First-principles data

Compound; Case; Theory; Remark; Molecular adsorption energy (negative if bound) [eV]
amorphous Al2O3 with 7.2 OH per nm²; "bis(cyclopentadienyl)dihydridomolybdenum adsorbed on a full inhibitor layer of bis(dimethylamino)dimethylsilane (bound by SiMe2(NMe2)2 + H* → SiC4H12N* + C2H7N; 1.8 per nm²), less one molecule per cell,, 1.11 nm² cell"; r²SCAN+rVV10; "not checked against measurements; one patch of a glass that a learned potential made; the slab has a lower form"; -1.11
bare W(110) surface; "tetrakis(tert-butoxo)hafnium adsorbed on a full inhibitor layer of ethanol (bound by EtOH → C2H5O* + ½ H2; 6.7 per nm²), less one molecule per cell,, cell footprint 1.48 nm²"; optB88-vdW//r²SCAN+rVV10; "not checked against measurements; the reference layer relaxed to a lower form"; -1.20
amorphous Si3N4 with 4.3 NH2 and 4.3 NH per nm²; "bis(ethylcyclopentadienyl)ruthenium adsorbed on a full inhibitor layer of acetylacetone (enol) (bound by Hacac + NH2* → C5H7O2* + NH3; 3.4 per nm²), less one molecule per cell,, 1.16 nm² cell"; HSE06-D3(BJ)//r²SCAN+rVV10; "not checked against measurements; one patch of a glass that a learned potential made; the slab has a lower form"; -0.85
α-cristobalite SiO2(101) surface with 4.9 Cl atoms per nm²; aniline adsorbed, cell footprint 1.63 nm²; ωB97M-V//r²SCAN+rVV10; not checked against measurements; -0.47
bare Ru(0001); "Hf(NO3)4 adsorbed on a full inhibitor layer of butanethiol (bound by BuSH → C4H9S* + ½ H2; 5.7 per nm²), less one molecule per cell,, 1.57 nm² cell"; rev-vdW-DF2//r²SCAN+rVV10; "not checked against measurements; the adsorbed precursor is ionized, so this holds only at about one per cell"; -0.99
amorphous HfO2 with 6.7 OH per nm²; "dimethylbis(methylcyclopentadienyl)hafnium adsorbed on a full inhibitor layer of acetic acid (bound by AcOH + OH* → C2H3O2* + H2O; 6.7 per nm²), 1.19 nm² cell"; HSE06-D3(BJ)//r²SCAN+rVV10; "not checked against measurements; one patch of a glass that a learned potential made"; -0.87
bare Mo(110) surface; "bis(ethylbenzene)molybdenum adsorbed on a full inhibitor layer of bis(dimethylamino)dimethylsilane (bound by SiMe2(NMe2)2 → SiC6H17N2* + ½ H2; 2.0 per nm²), less one molecule per cell,, cell footprint 1.54 nm²"; optB88-vdW//r²SCAN+rVV10; "not checked against measurements; a structure isn't fully relaxed"; -2.16
bare Cu(111); "HfI4 adsorbed on a full inhibitor layer of acetic acid (bound by AcOH → C2H3O2* + ½ H2; 6.7 per nm²), 1.48 nm² cell"; optB88-vdW//r²SCAN+rVV10; not checked against measurements; -0.58
clean TiN(100); "(1-ethyl-1,4-cyclohexadiene)(ethylbenzene)ruthenium adsorbed on a full inhibitor layer of bis(dimethylamino)dimethylsilane (bound by SiMe2(NMe2)2 → SiC4H12N* + C2H6N*; 1.1 per nm²), less one molecule per cell,, cell footprint 1.78 nm²"; r²SCAN+rVV10; not checked against measurements; -1.24
amorphous Ta2O5 with 4.7 OH per nm²; "H2 adsorbed on a full inhibitor layer of (dimethylamino)trimethylsilane (bound by SiMe3(NMe2) + H* → SiC3H9* + C2H7N; 3.9 per nm²), 1.27 nm² cell"; optB88-vdW//r²SCAN+rVV10; "r2SCAN+rVV10 missed its lab check on layers' densities and losses; one patch of a glass that a learned potential made; the slab has a lower form"; -0.10
amorphous TiO2 with 4.1 OH per nm²; "bis(ethylcyclopentadienyl)ruthenium adsorbed on a full inhibitor layer of butanethiol (bound by BuSH + OH* → C4H9S* + H2O; 2.7 per nm²), less one molecule per cell,, 1.46 nm² cell"; r²SCAN+rVV10; "not checked against measurements; one patch of a glass that a learned potential made"; -0.84